With HSE06+D3(BJ), we obtain for W_Hf near the amorphous HfO2/WSe2 monolayer heterointerface (5.9 Å into the amorphous HfO2 from interface 1, at a site bonded to 7 O) (remark: one site in one model; this method missed its lab check) an isotropic 183W hyperfine parameter at the most spin-polarized atom in charge state 0 of -130.9 MHz.